Simulation summary

| Crystal | Symmetry | Method | Result |
|---|---|---|---|
| zinc difluoride | P42/nmc | r²SCAN | nearest-neighbour bond length d(Zn–F) 1.96 Å |
| Nb2STe2 | P21/m | r²SCAN | nearest-neighbour bond length d(Nb–S) 2.42 Å; nearest-neighbour bond length d(Nb–Te) 2.76 Å |
| CrZn16Zr2 | R3m | r²SCAN | dNN(Zn–Zn) 2.48 Å; nearest-neighbour bond length d(Cr–Zn) 2.65 Å; nearest-neighbour bond length d(Zr–Zn) 2.92 Å; nearest-neighbour bond length d(Zr–Cr) 3.06 Å |
| TiMnSi | P-62m | r²SCAN | nearest-neighbour bond length d(Mn–Si) 2.40 Å; nearest-neighbour bond length d(Ti–Si) 2.64 Å |
| AgMn2Zn9 | P4/mmm | r²SCAN | dNN(Zn–Zn) 2.64 Å; nearest-neighbour bond length d(Mn–Zn) 2.67 Å; nearest-neighbour bond length d(Ag–Zn) 2.72 Å |
| CsRbGeS3 | C2/m | r2SCAN+rVV10 | nearest-neighbour bond length d(Ge–S) 2.15 Å; nearest-neighbour bond length d(Rb–S) 3.27 Å; nearest-neighbour bond length d(Cs–S) 3.48 Å |
| NpPb2Te6Tl3 | C2/m | r2SCAN+rVV10 | nearest-neighbour bond length d(Np–Te) 3.05 Å; nearest-neighbour bond length d(Pb–Te) 3.23 Å; nearest-neighbour bond length d(Tl–Te) 3.32 Å |
| MoNb4Ti | P-3m1 | r²SCAN | dNN(Nb–Nb) 2.72 Å; nearest-neighbour bond length d(Ti–Mo) 2.74 Å |
| Br6CdOs | C2/m | r2SCAN+rVV10 | nearest-neighbour bond length d(Os–Br) 2.44 Å; nearest-neighbour bond length d(Cd–Br) 2.69 Å |
| Li2SrHfF8 | I-4 | r²SCAN | nearest-neighbour bond length d(Li–F) 1.90 Å; nearest-neighbour bond length d(Hf–F) 2.07 Å; nearest-neighbour bond length d(Sr–F) 2.42 Å |
| O9Sr3Ti2Zr | P-3m1 | r²SCAN | nearest-neighbour bond length d(Ti–O) 1.94 Å; nearest-neighbour bond length d(Zr–O) 2.07 Å; nearest-neighbour bond length d(Sr–O) 2.77 Å |
| B2CoFeLa | I-4m2 | r²SCAN | nearest-neighbour bond length d(Co–B) 1.97 Å; nearest-neighbour bond length d(Fe–B) 1.97 Å; nearest-neighbour bond length d(La–Fe) 3.10 Å |
| lithium magnesium germanate | Pmn21 | r²SCAN | nearest-neighbour bond length d(Ge–O) 1.76 Å; nearest-neighbour bond length d(Li–O) 1.94 Å; nearest-neighbour bond length d(Mg–O) 1.97 Å |
| Ni6VZn | P4/mmm | r²SCAN | dNN(Ni–Ni) 2.46 Å; nearest-neighbour bond length d(V–Ni) 2.46 Å; nearest-neighbour bond length d(Ni–Zn) 2.50 Å |
| Li8ScO6 | R-3 | r²SCAN | nearest-neighbour bond length d(Li–O) 1.87 Å; nearest-neighbour bond length d(Sc–O) 2.12 Å |
| CuHoSi | P63/mmc | r²SCAN | nearest-neighbour bond length d(Cu–Si) 2.36 Å; nearest-neighbour bond length d(Ho–Cu) 3.02 Å |